Calculated properties

HISS predicts that a vacant O site near the interface of orthorhombic-phase Hf0.5Zr0.5O2(100) on amorphous Al2O3 (interface 1, depth 1.3 Å into a-Al2O3, 3 aluminum neighbors) (remark: one site in one model; a metastable level in HSE06; includes a wider rearrangement of the stack; not converged with the cell's size; a lower structure may be missing; the same calculation in HSE06 missed its lab check) has a transition level above valence band of orthorhombic Hf0.5Zr0.5O2 (+2/+1) of 5.19 eV.

harmonic transition-state theory on optB88-vdW//rev-vdW-DF2 predicts that the reaction Mo((CH3)3CNH2)((CH3)3CN)(NH)* → Mo((CH3)3CN)(NH)* + (CH3)3CNH2* on Mo/N-terminated β-Mo2N(001) (remark: the same calculation in rev-vdW-DF2 missed its lab check on barriers) has a log10 of the forward rate constant in s⁻¹ (200 °C) of 9.9, a log10 of the forward rate constant in s⁻¹ (300 °C) of 10.7 and a log10 of the forward rate constant in s⁻¹ (400 °C) of 11.3.

HSE06 ΔSCF on r²SCAN geometries gives the Lu_{Hf}–S_{O} center in monoclinic HfO2 in P21/c (charge +3, on the O site with 3 Hf at 2.04 to 2.14 Å, atom: O with 1 S at 1.58 Å, 1 Hf at 2.21 Å and 1 Lu at 2.33 Å, 1.6 Å from the defect) (remark: such values missed their lab check) a core-level O 1s binding-energy shift (relative to the same site in the perfect crystal) of 3.28 eV and a core-level O 1s binding-energy shift (relative to the mean over O's sites in the perfect crystal) of 3.02 eV.

HSE06 ΔSCF on r²SCAN+rVV10 geometries predicts that a C atom (in C2H6Ga; bonded to 3 H and Ga; one of 2 alike) of reacted GaMe3 (split into C2H6Ga (on Ge) and CH3 (on Si)) on clean p(2×2)-reconstructed Si0.5Ge0.5(100) surface with asymmetric dimers (surface coverage 0.82 nm⁻²) (remark: not checked against measurements; one random arrangement of the alloy; other products may be lower) has a core-level C 1s binding-energy shift (relative to C bonded to 3 H and Ga in gaseous GaMe3) of -0.83 eV.

r²SCAN+rVV10//rev-vdW-DF2 predicts that the dissociation of adsorbed MoF6 into adsorbed MoF5 and F on Mo/Si-terminated tetragonal MoSi2(110) (remark: this method puts whole depositions too far uphill) has a reaction energy (each species adsorbed separately) of -1.55 eV.

TASK predicts that Al on Si's site near the interface of SiO2 on the polar faces of Al0.25Ga0.75N (5.7 Å into the amorphous SiO2 from interface 2, the N face, (000-1), of Al0.25Ga0.75N against SiO2, at a site bonded to 4 O) (remark: one site in one model; the same calculation in HSE06 missed its lab check) has a transition level above valence band of Al0.25Ga0.75N (0/-1) of 0.20 eV.

r²SCAN+rVV10 gives the reaction WF6 → WF5* + F* (dissociative adsorption) on Pd(111) surface, no adsorbates or surface termination groups (in-plane supercell area 1.05 nm²) (remark: r2SCAN+rVV10's magnetism here may be an artefact) a W-F distance at the transition state (a bond that the reaction breaks) of 2.82 Å and a lower bound on the transition state's imaginary frequency of 73 cm-1.

r²SCAN on HSE06 geometries predicts that the Bi_{Si}–N_{i} center in diamond cubic Si in Fd-3m (net charge +1, electron spin 1/2, roughly Cs local symmetry) (remark: sensitive to the k-mesh) has a net spin on all the Bi atoms of 0.05 electrons, a net spin on all the N atoms of 0.03 electrons and a net spin on all the Si atoms of 0.92 electrons.

r2SCAN gives a Ga atom (bonded to 4 O; 3.97 Å from the defect) at interstitial H (charge -1; as a hydroxyl; nearest metals Zn at 2.3 Å, Zn at 2.5 Å, Zn at 2.6 Å, Zn at 2.6 Å and Ga at 2.8 Å) in a-GaZnO (Ga:Zn = 1:1) (remark: such values missed their lab check; a learned potential made the glass; metals trap two of the electrons) a quadrupole coupling C_Q of ⁷¹Ga of -8.4 MHz and a field-gradient asymmetry η of 0.52.

HSE06 on r²SCAN geometries gives a Ga atom (bonded to 4 O; 2.70 Å from the defect) at an O vacancy (charge +2; the missing O was bonded to 1 Ga and 3 Zn; nearest metals Zn at 2.2 Å, Zn at 2.3 Å, Zn at 2.3 Å, Ga at 2.7 Å and Zn at 3.2 Å) in a-In–Ga–Zn–O with cation ratio In:Ga:Zn = 1:1:2 (remark: such values missed their lab check; a learned potential made the glass) a quadrupole coupling C_Q of ⁷¹Ga of -24.1 MHz.

PBEsol gives wurtzite-structure Al0.67Sc0.33N containing 2.08 at.% magnesium and 2.08 at.% silicon relative to total cations (σ = 0, Al30Sc16SiMgN48 SQS (one configuration), homogeneous P reversal, wurtzite → h-BN-like → inverted wurtzite) (remark: not checked against measurements) a switching barrier of 55.5 meV per formula unit, an energy of the reversed state relative to the start, with the dopants left in place of 5.9 meV per formula unit and a spontaneous polarization (half the charge switched along c) of 109.1 μC/cm².

ωB97X-D3(BJ) gives the gas-phase addition Mo((CH3)3CN)2(N(CH3)2)2 + HCl → Mo((CH3)3CNH)((CH3)3CN)(N(CH3)2)2Cl a Hirshfeld charge on the Mo in the first reactant of 0.76 e, a H-Cl distance (reacting bond in the second reactant) of 1.28 Å and a H-Cl Mayer bond order (reacting bond in the second reactant) of 0.99.

HSE06 ΔSCF on r²SCAN geometries predicts that an O atom (neighbours Ga at 1.85 Å (which has 4 O), Ga at 1.86 Å (4 O), Zn at 2.03 Å (4 O); 3.43 Å from the defect) at an O vacancy (charge 0; the missing O was bonded to 1 In, 1 Ga and 1 Zn; nearest metals In at 1.3 Å, Ga at 1.7 Å, Zn at 3.2 Å, In at 3.4 Å and Zn at 3.5 Å) in a-In–Ga–Zn–O with cation ratio In:Ga:Zn = 1:2:1 (remark: not checked against measurements; a learned potential made the glass; includes a lasting rearrangement of the glass) has a core-level O 1s binding-energy shift (relative to its element's mean in the defect-free film) of 0.19 eV.

HSE06 (partly with r²SCAN force constants) + T-matrix and Boltzmann transport predicts that an Ir_{In} center in rhombohedral GaInO4Zn in R3m (modeled as ordered, uncharged defects at 1E20/cm³) (remark: the same calculation in r2SCAN missed its lab check; the real, disordered material conducts heat much less well) has a lattice thermal conductivity at 300 K (perpendicular to c) of 26.5 W/(m K) and a lattice thermal conductivity at 300 K (along c) of 17.1 W/(m K).

RPBE//r²SCAN+rVV10 predicts that GaN(10-10) with one fluorine (F) on each top Ga and one H on each top N, in which 6.1 N per nm² are replaced by 3 F each (0.99 nm² slab cell) has a shift of the vacuum level from the unmodified surface (against the potential deep in the slab) of 0.31 eV.

binary-encounter-Bethe (BEB) theory on G0W0 levels//ωB97X-D3(BJ) predicts that gaseous AlH2(OiPr) (name: dihydrido(isopropoxo)aluminium) (remark: not checked against measurements) has a total electron-impact ionization cross section at 12 eV of 0.281 Å², a total electron-impact ionization cross section at 15 eV of 1.68 Å², a total electron-impact ionization cross section at 20 eV of 5.00 Å², a total electron-impact ionization cross section at 30 eV of 9.69 Å², a total electron-impact ionization cross section at 50 eV of 13.4 Å² and a total electron-impact ionization cross section at 70 eV of 14.1 Å².

HSE06 (relaxed in HSE06) predicts that H interstitial in amorphous In-Sn-Zn-O (In:Sn:Zn = 3:1:2) (structure 6, 145 atoms per cell) (remark: a learned potential made the glass; the activation energy is too high, to judge by measurements on In-Ga-Zn oxides) has a long-range migration barrier from the deepest site (charge +1) of 1.23 eV.

r²SCAN+rVV10 predicts that the ligand transfer F* + HCOOH → HCOO* + HF, which hands HCOO to a top Al atom (originally bonded to 2 O and 2 F) on amorphous Al2O3 with 7.2 F/nm² (1.11 nm² slab cell) (remark: not checked against measurements; one patch of a glass that a learned potential made; the surface is metastable, as it has a lower form) has an energy of the most strongly bound state found (relative to the separated reactants) of -1.26 eV.

r²SCAN+rVV10 gives the etch step CF4(g) → CF3 (on 1 O and 1 Sr) + F (on 4 Sr and 1 Ti), with the surface's Ti-O, Sr-O and Sr-O parted (CF4 breaking its C-F bond) on bare SrO-terminated tetragonal SrTiO3(001) (1.21 nm² slab cell) a F-C distance at the transition state (a bond that the reaction breaks) of 1.43 Å and a lower bound on the transition state's imaginary frequency of 378 cm-1.

B3LYP-D4/C-PCM predicts that the second intermediate in the aqueous cleavage of the Ge-Ge bond of Ge(GeH3)(OH)F-GeH3 (a cluster model of germanium) by water (3 further explicit waters, in pure water, associative path; at this point: with the bond broken and a new group on the center) has a Ge-Ge distance (bond to the leaving group) of 4.309 Å.

LAK on r²SCAN geometries gives an O atom (bonded to 3 Ga at 1.84 to 2.18 Å) in Ga2O3 (amorphous) (pristine, quenched model 8) (remark: such values missed their lab check; a learned potential made the glass) a quadrupole coupling C_Q of ¹⁷O of 5.21 MHz.

PBEsol ΔSCF on HSE06 geometries predicts that an O atom (bonded to 3 Hf at 2.05 to 2.14 Å; 5.1 Å from the defect's centre; 5.8 Å into the amorphous HfO2 from the other interface) at an O vacancy (charge 0; 5.1 Å into the amorphous HfO2 from the interface) in a stack of amorphous HfO2/amorphous Al2O3 heterostructure (remark: atoms' shifts narrowly missed their lab check; one small model of the interface) has a core-level O 1s binding-energy shift (relative to the mean line inside the amorphous HfO2 without the defect) of -0.38 eV, an initial-state part of the O 1s shift (relative to the mean line inside the amorphous HfO2 without the defect) of -0.36 eV and a final-state (screening) part of the O 1s shift (relative to the mean line inside the amorphous HfO2 without the defect) of -0.02 eV.

r²SCAN ΔSCF gives the P_{Si}–H_{i} center in hafnon (HfO4Si) (charge 0, atom: O with 1 P at 1.63 Å and 2 Hf at 2.12 to 2.17 Å, 1.6 Å from the defect) (remark: such values missed their lab check) a core-level O 1s binding-energy shift (relative to the perfect crystal) of 0.13 eV, an initial-state part of the O 1s shift (relative to the perfect crystal) of 0.36 eV and a final-state (screening) part of the O 1s shift (relative to the perfect crystal) of -0.23 eV.

r²SCAN+rVV10 predicts that Mg adatom on clean wz-ZnO(10-10), single-adatom limit (remark: this method missed its lab check on barriers; the adatom is metastable, as it's lower once it enters or rearranges the surface) has a hopping diffusion barrier in the easiest direction of 0.230 eV and a hopping diffusion barrier in the second easiest direction of 1.387 eV.